formula	space group	system	theory	result
Al₃AgNiCo	I4/mmm, No. 139	-	r2SCAN	DOS within ~0.4 eV of EF 0.500 states/eV per atom; isotropic shear modulus μ (Hill approximation) 57.99 GPa; Young's modulus (Voigt–Reuss–Hill average) 153.6 GPa; excess enthalpy over a mechanical mixture of P4/mmm Co₂AgAl₃ and P4/mmm Ni₂AgAl₃ 21.90 meV/atom; Hill-averaged Poisson ratio 0.324; polycrystalline longitudinal elastic wave velocity vl 5.859 km/s
Y2IrNi	Amm2	(010) surface, 3.9 Å film	HSE12s	calculated Eg 0.0 eV
WTa₆C₇	C2/m, No. 12	neutral tungsten monovacancy (VW), 56 atoms/cell	optB88-vdW	DOS within ~0.4 eV of EF 0.308 states/eV per atom
MgZn6O7	Imm2	neutral O vacancy (site 3 of 4), 28-atom cell, from the pure elements	PBEsol	E_f 3.8 eV